Crystal	Space group	Case	Method	Remark	Surface energy σ [J/m^2]
Ag2SnTe3	Cmc21	(110) surface, 13.5 Å film	DFT (LDA)	doubtful: it includes the strain energy of another functional's geometry	0.35
(110) InCoIrSc surface	No. 216	6.7 Å thick film	vdW-DF	doubtful: it includes the strain energy of another functional's geometry	1.50